First-principles data

HSE06-D3(BJ) run on α-cristobalite SiO2(101) with 4.9 NH2 per nm², band of the symmetric N-H stretch of weakly hydrogen-bonded NH2 bonded to Si (2 modes per cell) at the reacting site after the step N-H* + HfCl4 → N-HfCl3* + HCl, 1.6 nm² cell (remark: such values missed their lab check in r2SCAN+rVV10; one of several forms of this termination; the product may have lower forms) finished: mean harmonic wavenumber weighted by IR intensity = 3519 cm-1